Simulation summary

Within r2SCAN on HSE06 geometries, the W(Hf)-Lu(Hf) associate in monoclinic HfO2 (charge -1, spin 1, about C1 symmetry, nucleus: Hf with 7 O at 2.05 to 2.25 Å, 3.41 Å from the atom with the most spin) (remark: hardly checked against measurements for such a metal; the isotropic part lacks core polarization) is found to have an A_iso(¹⁷⁷Hf) of 8.02 MHz and a ¹⁷⁷Hf anisotropic hyperfine parameter b (A∥ = a + 2b) of -0.23 MHz.